Simulation summary

## the transition state for diffusion of S into the Si-terminated MnP-type RhSi(011) surface, axes b < a < c, 1.3 S atoms/nm², between its most stable site on the surface and that up to 2.15 Å deep
rev-vdW-DF2 results
remark: rough, as the saddle is mainly a motion of other atoms; the saddle leads to a state with a displaced host atom
vibrational frequency of S in the fixed host (lower of two modes across the path): 350 cm⁻¹
vibrational frequency of S in the fixed host (higher of two modes across the path): 395 cm⁻¹